DFT results

compound  case  method  remark  chemical shift of the Zr 3d line relative to its mean in defect-free orthorhombic Hf₀.₅Zr₀.₅O₂ [eV]
orthorhombic-phase (100) Hf₀.₅Zr₀.₅O₂ on top of a-SiO₂  Zr atom (bonded to 1 H at 1.90 Å and 6 O at 2.16 to 2.30 Å; bonded to the added H; 1.3 Å into the orthorhombic Hf0.5Zr0.5O2 from the interface) at an O vacancy with added 2 H (charge -2; 0.1 Å into the amorphous SiO2 from the interface) in a stack  HSE06 ΔSCF  atoms' shifts narrowly missed their lab check; one small model of the interface; the alloy is an ordered stand-in  -2.09